First-principles data

the spin-polarised Bethe-Salpeter equation (on G0W0's levels from HSE06) gives BaMoAs2O8 (C2/m) a lowest d-d exciton energy (BSE) of 0.15 eV.